Calculations on ordered Cd0.2Zn0.8Se0.2Te0.8 (space group Cm, #8) with optB88-vdW (remark: doubtful: the gap is so narrow that the bands may be inverted) yield an average electron effective mass of 0.07 mₑ.
With r2SCAN, we obtain for ZrCoNiZn (space group F222, #22) ((110)-plane biaxial strain: +1.5%) a computed band gap of 0.00 eV.
With MS-PBEl, we obtain for ZrS2 (space group Fd-3m, #227) a heat of formation of -1.57 eV per atom. In the lab, ZrS2 (P-3m1) shows a formation enthalpy of -135.3 kcal/mol (298 K).
Calculations on ordered IrRh2Al1.5Ga1.5 (space group Pmmm, #47) (+1.6% uniaxial strain parallel to [100]) with PBEsol yield a strain energy per atom of 1.554 meV/atom and a uniaxial stress (tension positive) of 1.874 GPa.
With r²SCAN+D3(BJ), we obtain for C6H18AlCl3N2 (space group Pnma) (+2% uniaxial strain along [100], other dimensions held) (remark: doubtful) a directional harmonic mean hole mass ⟨1/mh*⟩⁻¹ of 3.159 mₑ.
Calculations on Zn2SSe (space group P3m1) with LDA (remark: doubtful: it includes the strain energy of another functional's geometry) yield a heat of formation of -0.75 eV per atom.
With LDA, we obtain for TaSn2S2Se4 (space group C2/m, #12) (remark: doubtful: it includes the strain energy of another functional's geometry) a heat of formation of -0.54 eV per atom.
Calculations on MnCo3 (space group P63/mmc) with WC (remark: doubtful: it includes the strain energy of another functional's geometry) yield a relative energy vs. the R-3m polymorph of 3.97 meV/atom.
Calculations on Ag8Ni (space group I4/mmm, #139) (+3% equibiaxial strain in (001), other strain components zero) with PBEsol yield a strain energy per atom of 21.10 meV/atom and a mean in-plane stress σ∥ (positive = tensile) of 6.561 GPa.
With M06, we obtain for Y2S2Te (space group I4/mmm) a computed smallest valence-to-conduction band gap at the same k-point of 2.131 eV.
Calculations on C30H32N2O2 (space group P-1, #2) (pressure: 2 GPa) with DD-RSH-CAM yield a computed smallest valence-to-conduction band gap at the same k-point of 2.192 eV.
With PBEsol, we obtain for FeCo5Al2 (space group I4/mmm, #139) a magnetic moment of 1.10 μB per atom.
With r2SCAN, we obtain for C15 LaNi2 (space group Fd-3m) a density of states within about 0.2 eV of the Fermi energy of 0.565 states/eV per atom.
Calculations on Cl (space group I4/mmm, #139) with r²SCAN+rVV10 yield a computed band gap of 0.00 eV.
With r2SCAN, we obtain for Mo2Al3 (space group I4/mmm, #139) (pressure: 3 GPa) a volumetric change of -1.871 %.
Calculations on WCoNi2 (space group I4/mmm, #139) with LDA (remark: doubtful: the average over energy may be far from the value at the Fermi level itself, and can even change the other way) yield a density of states within about 0.2 eV of the Fermi energy of 0.763 states/eV per atom.
Calculations on SrCuGe3 (space group I4mm, #107) with PBEsol yield a lowest zone-centre optic mode frequency (negative when imaginary) of 95.29 cm^-1.
With r2SCAN, we obtain for Pb2ZrSnO6 (space group Pm, #6) ((001)-plane biaxial strain: +1.5%) a strain energy per atom of 4.420 meV/atom and a mean in-plane stress σ∥ (positive = tensile) of 3.511 GPa.
With HSE06+D3(BJ), we obtain for TiSOCl6 (space group P-1, #2) ((001)-plane biaxial strain: -1%) a computed smallest valence-to-conduction band gap at the same k-point of 3.726 eV.
Calculations on orthorhombic CaZrO3 (space group Pnma) (+2.4% biaxial strain in the (010) plane, other dimensions held) with rigid-ion Morse (force field) yield a strain energy per atom of 19.36 meV/atom and a mean in-plane stress σ∥ (positive = tensile) of 9.371 GPa.
Calculations on V3O (space group I-42m, #121) with PET-OMAD-S (machine-learned potential) yield a shear modulus (VRH average) of 37.88 GPa, a Hill-averaged Young's modulus of 105.4 GPa, a C11 of 204.5 GPa, a C12 of 106.8 GPa, a C13 of 146.3 GPa and a C33 of 318.5 GPa.
With r2SCAN, we obtain for GaAl6BN8 (space group P3m1, #156) a mean atomic volume of 10.0 Å3/atom.
Calculations on Rb2InH5 (space group P4/mmm) (on the lattice of K2InH5) with PBEsol yield a bulk modulus B of 25 GPa.
With HSE06, we obtain for AlO (space group Imm2, #44) a bulk modulus B of 114 GPa.
Calculations on CaCu3PdZn2 (space group Fmm2, #42) ((001)-plane biaxial strain: +1.6%) with r2SCAN yield a distance from palladium to the furthest atom in its first coordination sphere of 3.056 Å and an out-of-plane strain normal to (001) of -1.517 %.
With r2SCAN, we obtain for Nb6AlPb (space group Pm-3, #200) a computed band gap of 0.00 eV.
With PET-OMat-S (machine-learned potential), we obtain for W4CuAgGa2 (space group Pm, #6) a lowest zone-centre optic mode frequency (negative when imaginary) of 40.66 cm^-1.
With CAM-B3LYP, we obtain for CdAuF5 (space group P-1) a computed band gap of 7.48 eV.
Calculations on CdMn3Se2Te2 (space group R3m, #160) (pressure: 1.5 GPa) with HSE06 (remark: not the ground state) yield a highest spin moment of any atom of 4.650 μ_B.
With HSE06, we obtain for C6H18Cr2N12 (space group R-3, #148) (-1.6% uniaxial strain parallel to [1-100]) a computed band gap of 4.67 eV.
Calculations on SrBiFeNbO6 (space group R3, #146) ((0001)-plane biaxial strain: -1.5%) with PBEsol yield a magnetic moment of 0.40 μB per atom.
Calculations on BiNbO4 (space group Cmc21, #36) with HSE06 yield a computed band gap of 3.60 eV. Measurements on BiNbO4 (phase not stated) find a band gap of 2.6 eV.